DFT results

crystal	space group	case	theory	remark	result
BaThBr6	Pmma	self-localized electron	r²SCAN+rVV10	-	stabilisation energy of the self-trapped state 0.41 eV; depth of the level below the bottom of the conduction band 0.96 eV; strain energy of the distorted lattice 0.55 eV; hopping activation energy Ea 0.03 eV
Cs2Te2	Pbam	self-trapped hole polaron	r²SCAN+rVV10	no self-trapped carrier was found	stabilisation energy of the self-trapped state 0.00 eV
Ge7Si9	Pm	self-trapped hole	r²SCAN	no self-trapped carrier was found	stabilisation energy of the self-trapped state 0.00 eV
Pb2(BO3)Br	P321	self-trapped hole polaron	r²SCAN	-	stabilisation energy of the self-trapped state 0.38 eV; height of the level above the top of the valence band 1.23 eV; strain energy of the distorted lattice 0.85 eV; hopping activation energy Ea 0.22 eV